Computed values

compound & space group & system & method & remark & result \\
\hline
Si-I & - & pair made of Fe in an interstitial position and substitutional Au ($\mathrm{Fe_{i}}$–$\mathrm{Au_{Si}}$), charge +1, spin 1, about Cs symmetry, nucleus: Si with 4 Si at 2.34 to 2.36 Å, 5.93 Å from the atom with the most spin & r2SCAN on HSE06 geometries & may be spin-contaminated & spin density integrated over the atom's Voronoi cell -0.026 electrons \\
4H-SiC & - & Mo in an interstitial position ($\mathrm{Mo_{i}}$), 4H polytype, charge +2, spin 1, about Cs symmetry, nucleus: Si with 4 C at 1.77 to 2.07 Å and 1 Mo at 2.20 Å, 2.2 Å from the atom with the most spin & HSE06 & the ground state is unsure & spin density integrated over the atom's Voronoi cell 0.021 electrons; net s-electron spin within the atom's projector augmented-wave sphere -0.003 electrons; d-projected spin magnetization within the atom's PAW sphere 0.006 electrons \\
zincblende GaAs & F$\bar{4}$3m & pair made of antisite Ga on the As sublattice and antisite As on the Ga sublattice (GaAs–AsGa), charge +1, spin 1/2, about Cs symmetry, nucleus: As with 4 Ga at 2.45 to 2.46 Å, 3.97 Å from the atom with the most spin, mean of 2 alike & DD-PBE0 on HSE06 geometries & probably depends on the cell's size; sensitive to the k-mesh & spin density integrated over the atom's Voronoi cell 0.021 electrons \\
HfZrO$_{4}$ & Pc & pair made of a Si substitutional on Hf and a N substitutional on O (SiHf–NO), polar orthorhombic phase, Hf and Zr in alternate (001) planes, charge +2, spin 1/2, on the O site with 2 Hf and 2 Zr at a mean 2.19 Å, about C1 symmetry, nucleus: Hf with 7 O at 2.09 to 2.24 Å, 3.5 Å from the atom with the most spin & HSE06 & - & spin density integrated over the atom's Voronoi cell 0.002 electrons; d-projected spin magnetization within the atom's PAW sphere 0.001 electrons \\
HfO$_{2}$ & Pca2$_{1}$ & pair made of a Ti substitutional on Hf and a Si substitutional on Hf (TiHf–SiHf), charge -3, spin 3/2, about C1 symmetry, nucleus: Si with 3 O at 1.67 to 1.70 Å, part of the defect, 3.24 Å from the atom with the most spin & PBEsol on HSE06 geometries & a state with opposed spins is lower; the ground state is unsure; the electron may be partly the host's own & spin density integrated over the atom's Voronoi cell 0.561 electrons \\
w-AlN & - & Ni substitutional on Al (NiAl), charge -2, spin 1/2, about Cs symmetry, nucleus: N with 3 Al at 1.81 to 1.83 Å and 1 Ni at 2.07 Å, 2.07 Å from the atom with the most spin, mean of 2 alike & r2SCAN on HSE06 geometries & - & spin density integrated over the atom's Voronoi cell 0.016 electrons \\
m-ZrO$_{2}$ & - & pair made of H in an interstitial position and a Cl substitutional on O ($\mathrm{H_{i}}$–$\mathrm{Cl_{O}}$), charge +1, spin 1/2, on the O site with 3 Zr at a mean 2.09 Å, about C1 symmetry, nucleus: Zr with 6 O at 2.11 to 2.27 Å and 1 Cl at 2.44 Å, with the most spin & DD-PBE0 on HSE06 geometries & this charge is never the stable one & spin density integrated over the atom's Voronoi cell 0.435 electrons \\
alpha-Al$_{2}$O$_{3}$ & R$\bar{3}$c & pair made of a vacancy on the Al sublattice and a Hf substitutional on Al (VAl–HfAl), charge -1, spin 1/2, about C1 symmetry, nucleus: Hf with 6 O at 1.89 to 2.23 Å, part of the defect, 7.06 Å from the atom with the most spin & PBEsol on HSE06 geometries & - & spin density integrated over the atom's Voronoi cell 0.000 electrons \\
diamond-cubic Ge & Fd-3m & Au on Ge's site, at the measured lattice, charge -2, spin 1/2, about Cs symmetry, nucleus: Ge with 4 Ge at 2.45 to 2.46 Å, 4.05 Å from the atom with the most spin, mean of 2 alike & PBEsol on HSE06 geometries & not a gapped ground state in this method; sensitive to the k-mesh & spin density integrated over the atom's Voronoi cell 0.024 electrons \\